Formula & Symmetry & Case & Theory & Remark & Result & experimental value \\
\hline
orthorhombic FeNa2Br4 & Cmmm, No. 65 & FM configuration & BLYP & - & density of electronic states g(E) within roughly 0.4 eV on either side of the Fermi level 0.450 states/eV per atom; spin polarisation near the Fermi level -99.97 %; highest spin magnetic moment among all atomic sites 3.459 μB & - \\
tetragonal PbZrSr2O6 & I4/m, No. 87 & - & DFT-PBEsol & doubtful & hole effective mass (harmonic mean over directions) 1.606 mₑ & - \\
Zr3Ti3Ga2 & P-6m2 & on the lattice of Zr3Ti3Sn2 & BLYP & doubtful: the average over energy may be far from the value at the Fermi level itself, and can even change the other way & density of electronic states g(E) within roughly 0.2 eV on either side of the Fermi level 0.986 states/eV per atom & - \\
tetragonal AgErTe2 & P-42_1m, No. 113 & pressurized to 2 GPa & DFT-PBEsol & doubtful & c-axis length 4.642 Å & - \\
rhombohedral In2Ga5P4Sb3 & R3m, No. 160 & - & DFT (r2SCAN) & - & calculated bandgap 0.00 eV & - \\
cubic Fe13Ge3 & Pm-3m, No. 221 & under biaxial strain of +1.5% in the (001) plane & hybrid DFT (HSE06) & - & calculated bandgap 0.00 eV & - \\
Mg4La2AuAg & Amm2 & +2.4% biaxial strain in the (010) plane & DFT-PBEsol & - & atomic volume 24.6 Å³ per atom & - \\
orthorhombic Cs2SiAsP & Ima2, No. 46 & - & PBEsol+D3 & - & hole effective mass (harmonic mean over directions) 0.746 mₑ & - \\
hexagonal BaTiO3 (barium titanate) & P6_3/mmc, No. 194 & - & WC & - & calculated bandgap 1.70 eV & BaTiO3 (P4mm): band gap = 3.05 eV (approximate value) \\
orthorhombic Ga2SbAs & Pmn2_1, No. 31 & - & DFT (LDA) & doubtful: it includes the strain energy of another functional's geometry & total-energy difference E − E(ordered Cmmm) 12.80 meV atom⁻¹ & - \\
CBr4N2S3 & Pna21 & at 2 GPa & rVV10 & - & electron effective mass m* 3.53 mₑ & - \\
rock-salt YN & Fm-3m & +1.6% biaxial strain in the (110) plane, other dimensions held & DFT (LDA) & - & ΔE vs. the undeformed cell 9.643 meV atom⁻¹; direction-averaged in-plane stress σip (positive for tension) 6.756 GPa & - \\
orthorhombic Ni2Se & Cmcm, No. 63 & - & MS-PBEl & - & density of electronic states g(E) within roughly 0.2 eV on either side of the Fermi level 1.023 states/eV per atom & - \\
orthorhombic Fe3B (triiron boride) & Pnma, No. 62 & uniaxially strained by +0.5% along [001] & DFT-PBEsol & - & longest B–neighbour distance in the first coordination sphere 2.478 Å; avg. transverse strain εT -0.137 % & - \\
monoclinic BaTeH6 & C2, No. 5 & - & DFT (r2SCAN) & - & atomic volume 14.4 Å³ per atom & - \\
monoclinic C28H16N2 & C2/c, No. 15 & pressurized to 6 GPa & HSE06+D3(BJ) & - & calculated bandgap 1.89 eV & - \\
tetragonal Co2YSi2 & I4/mmm, No. 139 & - & vdW-DF-C09 & - & atomic volume 14.4 Å³ per atom & - \\
MnP-type palladium monosilicide & Pnma, No. 62 & - & DFT (r2SCAN) & - & density of electronic states g(E) within roughly 0.2 eV on either side of the Fermi level 0.232 states/eV per atom; modulus of rigidity (Hill average) 70.37 GPa; Hill Young's modulus EH 184.6 GPa; VRH Poisson's ratio 0.311; polycrystalline longitudinal elastic wave velocity vl 5.829 km/s; transverse acoustic velocity vT in polycrystalline form 3.050 km/s & - \\
trigonal NiSr3Sb2O9 & P-3m1, No. 164 & - & r2SCAN-L & - & highest spin magnetic moment among all atomic sites 1.634 μB & - \\
SeS2 & Pa-3 & - & HSE06+D3(BJ) & doubtful: it includes the strain energy of another functional's geometry & total-energy difference E − E_R-3m 229.7 meV atom⁻¹ & - \\
monoclinic TaBiCa2O6 & C2/m, No. 12 & - & DFT-PBEsol & - & hole effective mass (harmonic mean over directions) 0.559 mₑ; total-energy difference E − E_Amm2 -127.6 meV atom⁻¹ & - \\
monoclinic C3HClO3 & P2_1/c, No. 14 & - & r2SCAN+D3(BJ) & - & electron effective mass m* 4.16 mₑ & - \\
cubic PbCo2Mn & Fm-3m, No. 225 & - & MACE-MPA-0 (machine-learned potential) & - & lowest zone-center optical phonon frequency (negative if imaginary) 171.9 cm⁻¹ & - \\
Cs2LiNF6 & Fm-3m & at 3 GPa & GLLB-SC & doubtful & hole effective mass (harmonic mean over directions) 6.413 mₑ & - \\